Calculated properties

crystal, space group, functional, remark, calculated energy band gap [eV]
B₂CeFO₄, Pbca, DFT-HSE06, -, 4.66
K3Dy2HoSe6, C2/m, DFT-HSE06, 4f levels left out, 2.71
CsTlPbF4, I4mm, DFT-HSE06, -, 4.02
CsTl2NpBr8, P2/m, r2SCAN+U, -, 0.00